## Ca6 Hg2 Mg1 (space group Immm), pair: Hg Mg
PET-MAD, in a cluster expansion on structures that the potential relaxed and DFT didn't results
order–disorder temperature T$_{OD}$ from a cluster expansion (CE) of ML-potential energies: 1982 K
antisite fraction at 1000 K from an MLIP-based cluster expansion: 9.1 %
ordering energy from an MLIP-based cluster expansion: 37 meV per atom

## Ta3Os (space group Pm-3n), pair: Os Ta
PET-MAD, in a cluster expansion on structures that the potential relaxed and DFT didn't results
remark: or higher
order–disorder temperature T$_{OD}$ from a cluster expansion (CE) of ML-potential energies: 4000 K
onset temperature of the fully disordered phase (ML-potential cluster expansion): 4000 K

## Ge1 Mn1 Ni1 (space group P4/nmm), pair: Mn Ni
PET-OMATPES, in a cluster expansion on structures that the potential relaxed and DFT didn't results
order–disorder temperature T$_{OD}$ from a cluster expansion (CE) of ML-potential energies: 2945 K
antisite fraction at 1000 K from an MLIP-based cluster expansion: 0.9 %
ordering energy from an MLIP-based cluster expansion: 114 meV per atom